Calculated properties

Formula & Space group & Case & Method & r$_{min}$(Y–O), charge state q = +1 [Å] & off-center distance of the Y dopant, charge state +1 [Å] & r$_{min}$(Y–O), charge state q = -1 [Å] & off-center distance of the Y dopant, charge state -1 [Å] \\
\hline
Zn2SnO4 & P4122 & Y on Sn's site & DD-RSH-CAM & 2.15 & 0.24 & 2.15 & 0.09 \\